Simulation summary

compound, case, theory, remark, result
gallium antimonide, "Co replacing Ga, defect charge -1, spin moment 3 μ_B, phonon-electron scattering not included", r2SCAN + T-matrix and Boltzmann transport, this method missed its lab check on dopants that give free carriers; the defect's scattering is probably a little low; leaves out scattering by the defect's spin or reorientation, 300 K lattice thermal conductivity at a defect density of 1E17 cm-3 36.2 W/mK; lattice thermal conductivity (LTC) with 1 × 10^18 defects/cm^3 at room temperature 36.1 W/mK; phonon contribution to the thermal conductivity at room temperature with 1 × 10¹⁹ defects per cm³ 35.3 W/mK; lattice thermal conductivity (LTC) with 1 × 10^20 defects/cm^3 at room temperature 29.4 W/mK; phononic thermal conductivity at room temperature with 1 × 10²¹ defects per cubic centimetre 15.4 W/mK
aluminum nitride, "Co replacing Al, total magnetic moment 3 μB for q = -1 and 2 μB for q = -2", DD-r2SCAN, -, E(-/2-) - E_VBM 6.20 eV; E_CBM - E(-/2-) 0.45 eV
Ti replacing Al at the coincidence-site interface joining the (111) face of Al₃Sc to the N-terminated (000-1) face of wurtzite AlN, "ground-state solute site, one solute per 1.16 nm² of interface, lattice-matched at 4:13 surface cells with a 13.9° twist, AlN strained by 3.2% and 3.2%", r2SCAN meta-GGA, "an idealized interface, with no sites tried inside the AlN", shortest Ti–Al interatomic distance involving the solute 2.59 Å; shortest Ti–Sc interatomic distance involving the solute 2.87 Å; Bader charge of solute Ti 0.75 e; μ_Hirshfeld(Ti solute) 0.69 μB; atomic volume of the Ti solute (Voronoi) 17.2 Å3
zinc oxide, "N interstitial, q = +1, 2 unpaired spins", HSE06 (partly with r2SCAN force constants) + T-matrix, "not checked against measurements; the defect's scattering is probably a little low; a charged defect's resonance can depend on the cell's size; leaves out scattering by the defect's spin or reorientation; from a small supercell, whose images affect the defect strongly", "frequency of the lowest phonon-scattering resonance, sharp or broad, determined from scattering phase shifts 2.6 THz"